Formula	Symmetry	System	Functional	Remark	Result
CoPdNi2Ge2Si2	Pm	periodic 1/1 multilayer	PET-OMat-S (machine-learned potential)	-	Hill-averaged shear modulus GH 59.41 GPa; Young's modulus E in the Hill approximation 157.6 GPa; highest zone-center phonon frequency of the computed cell 392.8 1/cm; Hill-averaged Poisson ratio 0.326; polycrystalline longitudinal elastic wave velocity vl 5.565 km/s; vt (polycrystal) 2.826 km/s
Ni4Si3Ge	Pm	-	GFN1-xTB (tight binding)	doubtful: it relaxed to a cell whose proportions differ from the given one's by over 8%	Hill-averaged shear modulus GH 24.76 GPa; Young's modulus E in the Hill approximation 68.10 GPa
AgNi2Sn	Pmm2	-	MACE-MPA-0 (machine-learned potential)	-	Hill-averaged shear modulus GH 32.74 GPa; Young's modulus E in the Hill approximation 89.93 GPa; highest zone-center phonon frequency of the computed cell 204.3 1/cm
Ga4PAsBiSb	Cm	1 + 1 superlattice	PET-OMat-S (machine-learned potential)	-	Hill-averaged shear modulus GH 28.42 GPa; Young's modulus E in the Hill approximation 71.43 GPa; highest zone-center phonon frequency of the computed cell 322.4 1/cm; Hill-averaged Poisson ratio 0.257; polycrystalline longitudinal elastic wave velocity vl 3.969 km/s; vt (polycrystal) 2.270 km/s
Zn4TeSeS2	Cm	periodic 1/1 multilayer	SevenNet-l3i5 (machine-learned potential)	-	Hill-averaged shear modulus GH 20.41 GPa; Young's modulus E in the Hill approximation 54.69 GPa; highest zone-center phonon frequency of the computed cell 274.9 1/cm; Hill-averaged Poisson ratio 0.340; polycrystalline longitudinal elastic wave velocity vl 4.220 km/s; vt (polycrystal) 2.080 km/s
Ga3AlSb2As2	Amm2	periodic 1/1 multilayer	PET-MAD-S 1.6 (machine-learned potential)	-	Hill-averaged shear modulus GH 34.50 GPa; Young's modulus E in the Hill approximation 86.04 GPa; highest zone-center phonon frequency of the computed cell 335.6 1/cm; Hill-averaged Poisson ratio 0.247; empirically estimated Vickers hardness 5.209 GPa; polycrystalline longitudinal elastic wave velocity vl 4.506 km/s
Cu2ScGaO4	P-3m1	periodic 1/1 multilayer	SevenNet-l3i5 (machine-learned potential)	-	Hill-averaged shear modulus GH 47.21 GPa; Young's modulus E in the Hill approximation 127.8 GPa; highest zone-center phonon frequency of the computed cell 729.7 1/cm; Hill-averaged Poisson ratio 0.353; polycrystalline longitudinal elastic wave velocity vl 6.322 km/s; vt (polycrystal) 3.010 km/s
GeSi2	I41/amd	-	GGA-PBEsol	-	Hill-averaged shear modulus GH 58.81 GPa; Young's modulus E in the Hill approximation 143.5 GPa; stiffness matrix element C11 173.0 GPa; stiffness matrix element C12 28.62 GPa; stiffness matrix element C13 56.05 GPa; stiffness matrix element C33 142.2 GPa
Ti2Ta2CN	Cmmm	periodic 1/1 multilayer	PET-OMat-S (machine-learned potential)	-	Hill-averaged shear modulus GH 111.7 GPa; Young's modulus E in the Hill approximation 286.8 GPa; highest zone-center phonon frequency of the computed cell 730.6 1/cm
MgScAu6	P-3m1	2 + 2 superlattice	MACE-MPA-0 (machine-learned potential)	-	Hill-averaged shear modulus GH 29.83 GPa; Young's modulus E in the Hill approximation 82.02 GPa; Hill-averaged Poisson ratio 0.375; polycrystalline longitudinal elastic wave velocity vl 3.228 km/s; vt (polycrystal) 1.446 km/s; Debye characteristic temperature from elastic data 184.6 K
Al2PAs	R3m	-	MACE-MPA-0 (machine-learned potential)	-	Hill-averaged shear modulus GH 39.02 GPa; Young's modulus E in the Hill approximation 102.4 GPa; stiffness matrix element C11 152.0 GPa; stiffness matrix element C12 64.48 GPa; stiffness matrix element C13 55.80 GPa; stiffness matrix element C33 162.3 GPa
NaLiTaNbO6	R3	periodic 1/1 multilayer	SevenNet-0 (machine-learned potential)	-	Hill-averaged shear modulus GH 49.96 GPa; Young's modulus E in the Hill approximation 128.0 GPa; stiffness matrix element C11 167.8 GPa; stiffness matrix element C12 50.59 GPa; stiffness matrix element C13 62.38 GPa; stiffness matrix element C33 191.8 GPa
CdAlGaS4	P2	periodic 2/2 multilayer	SevenNet-0 (machine-learned potential)	-	Hill-averaged shear modulus GH 19.66 GPa; Young's modulus E in the Hill approximation 49.77 GPa; Hill-averaged Poisson ratio 0.266; polycrystalline longitudinal elastic wave velocity vl 4.256 km/s; vt (polycrystal) 2.403 km/s; Debye characteristic temperature from elastic data 277.8 K
TaNbAsP	Cm	periodic 1/1 multilayer	SevenNet-0 (machine-learned potential)	-	Hill-averaged shear modulus GH 62.83 GPa; Young's modulus E in the Hill approximation 168.2 GPa; highest zone-center phonon frequency of the computed cell 333.2 1/cm; Hill-averaged Poisson ratio 0.339; polycrystalline longitudinal elastic wave velocity vl 5.271 km/s; vt (polycrystal) 2.604 km/s
Bi2ScFeO6	R3	periodic 1/1 multilayer	SevenNet-l3i5 (machine-learned potential)	-	Hill-averaged shear modulus GH 45.60 GPa; Young's modulus E in the Hill approximation 119.2 GPa; highest zone-center phonon frequency of the computed cell 612.4 1/cm; Hill-averaged Poisson ratio 0.307; polycrystalline longitudinal elastic wave velocity vl 4.644 km/s; vt (polycrystal) 2.451 km/s
In3AlPNSb2	Pmm2	1 + 1 superlattice	PET-OMAD-S (machine-learned potential)	-	Hill-averaged shear modulus GH 15.12 GPa; Young's modulus E in the Hill approximation 42.00 GPa; highest zone-center phonon frequency of the computed cell 492.2 1/cm
HfNbSi2C4	P3m1	periodic 1/1 multilayer	PET-OMat-S (machine-learned potential)	-	Hill-averaged shear modulus GH 62.47 GPa; Young's modulus E in the Hill approximation 167.2 GPa; highest zone-center phonon frequency of the computed cell 791.6 1/cm
InGa3As2SbP	Pm	periodic 1/1 multilayer	PET-OMAD-S (machine-learned potential)	-	Hill-averaged shear modulus GH 31.11 GPa; Young's modulus E in the Hill approximation 79.37 GPa; highest zone-center phonon frequency of the computed cell 306.2 1/cm
ZrTiSiGe	P21	periodic 2/2 multilayer	PET-OMat-S (machine-learned potential)	-	Hill-averaged shear modulus GH 74.57 GPa; Young's modulus E in the Hill approximation 188.4 GPa
TiMoSi2	P-6m2	-	PET-OMAD-S (machine-learned potential)	-	Hill-averaged shear modulus GH 66.37 GPa; Young's modulus E in the Hill approximation 174.7 GPa; stiffness matrix element C11 180.7 GPa; stiffness matrix element C12 115.9 GPa; stiffness matrix element C13 159.3 GPa; stiffness matrix element C33 288.2 GPa
NbWMo2C2Si2	P3m1	periodic 1/1 multilayer	PET-OMat-S (machine-learned potential)	-	Hill-averaged shear modulus GH 115.3 GPa; Young's modulus E in the Hill approximation 297.7 GPa; stiffness matrix element C11 334.7 GPa; stiffness matrix element C12 177.8 GPa; stiffness matrix element C13 170.9 GPa; stiffness matrix element C33 436.4 GPa
Li2Mg2BiAs	Pmm2	periodic 3/3 multilayer	PET-OMat-S (machine-learned potential)	-	Hill-averaged shear modulus GH 25.55 GPa; Young's modulus E in the Hill approximation 63.63 GPa
ZnSiO3	C2/m	-	SevenNet-l3i5 (machine-learned potential)	-	Hill-averaged shear modulus GH 60.68 GPa; Young's modulus E in the Hill approximation 162.7 GPa; highest zone-center phonon frequency of the computed cell 885.0 1/cm; Hill-averaged Poisson ratio 0.341; polycrystalline longitudinal elastic wave velocity vl 7.246 km/s; vt (polycrystal) 3.562 km/s
Th2SiGeTe2	P4/mmm	periodic 1/1 multilayer	GGA-PBEsol	-	Hill-averaged shear modulus GH 50.29 GPa; Young's modulus E in the Hill approximation 126.0 GPa; Hill-averaged Poisson ratio 0.253; polycrystalline longitudinal elastic wave velocity vl 4.167 km/s; vt (polycrystal) 2.397 km/s; Debye characteristic temperature from elastic data 267.8 K
BaSrCuO2Te	P4mm	1 + 1 superlattice	MACE-MPA-0 (machine-learned potential)	-	Hill-averaged shear modulus GH 31.76 GPa; Young's modulus E in the Hill approximation 80.77 GPa; highest zone-center phonon frequency of the computed cell 427.3 1/cm; Hill-averaged Poisson ratio 0.272; polycrystalline longitudinal elastic wave velocity vl 4.158 km/s; vt (polycrystal) 2.328 km/s
SiGe	I-4m2	periodic 3/3 multilayer	GGA-PBE	-	Hill-averaged shear modulus GH 54.62 GPa; Young's modulus E in the Hill approximation 131.8 GPa
In4AlGaSb6	P3m1	periodic 1/1 multilayer	PET-OMat-S (machine-learned potential)	-	Hill-averaged shear modulus GH 18.48 GPa; Young's modulus E in the Hill approximation 47.62 GPa; stiffness matrix element C11 64.94 GPa; stiffness matrix element C12 25.60 GPa; stiffness matrix element C13 20.35 GPa; stiffness matrix element C33 75.31 GPa
FeCoPtNi	Pmmm	-	EAM (force field)	-	Hill-averaged shear modulus GH 51.75 GPa; Young's modulus E in the Hill approximation 142.0 GPa; highest zone-center phonon frequency of the computed cell 277.8 1/cm
TiNbCo2Pt2Al2	Pmmm	1 + 1 superlattice	MACE-MPA-0 (machine-learned potential)	-	Hill-averaged shear modulus GH 67.07 GPa; Young's modulus E in the Hill approximation 180.1 GPa; Hill-averaged Poisson ratio 0.342; polycrystalline longitudinal elastic wave velocity vl 5.216 km/s; vt (polycrystal) 2.554 km/s; Debye characteristic temperature from elastic data 352.8 K
Pb2FeSe2Te	P3m1	-	PET-OMat-S (machine-learned potential)	-	Hill-averaged shear modulus GH 18.91 GPa; Young's modulus E in the Hill approximation 50.13 GPa; stiffness matrix element C11 65.02 GPa; stiffness matrix element C12 33.63 GPa; stiffness matrix element C13 39.75 GPa; stiffness matrix element C33 78.70 GPa
WMoS4	P-6m2	-	GFN1-xTB (tight binding)	doubtful: it relaxed to a cell whose proportions differ from the given one's by over 8%	Hill-averaged shear modulus GH 30.97 GPa; Young's modulus E in the Hill approximation 79.15 GPa; stiffness matrix element C11 177.5 GPa; stiffness matrix element C12 40.77 GPa; stiffness matrix element C13 13.67 GPa; stiffness matrix element C33 85.77 GPa
Fe4CoNiPt2	Pmmm	periodic 1/1 multilayer	EAM (force field)	-	Hill-averaged shear modulus GH 41.61 GPa; Young's modulus E in the Hill approximation 115.3 GPa